Calculated properties

- ZrTi2Co [P4/mmm]: r2SCAN volume 17 Å³ per atom
- La2MgGeN [P4/mmm]: r2SCAN volume 22 Å³ per atom
- La2Mn2Se5 [Ima2]: r²SCAN+rVV10 volume 26 Å³ per atom
- Rb2ScSe4U [P2/m]: r²SCAN+rVV10 volume 30 Å³ per atom
- YSc2Au4In [R-3m]: r2SCAN volume 20 Å³ per atom
- AlZn8 [I4/mmm]: r2SCAN volume 15 Å³ per atom
- Ga4Nb3Ti [Pmn21]: r2SCAN volume 16 Å³ per atom
- AsCu6Se2 [C2/c]: r2SCAN volume 16 Å³ per atom